Calculated properties

| crystal | symmetry | case | functional | Bader charge of the Cl atom in charge state +2 [e] | Bader charge of the Cl atom in charge state 0 [e] |
|---|---|---|---|---|---|
| tetragonal Al2SbAs | P-4m2, no. 115 | substitutional chlorine impurity at the antimony site (ClSb), ordered phase of the alloy | r2SCAN+rVV10 | -0.92 | -0.96 |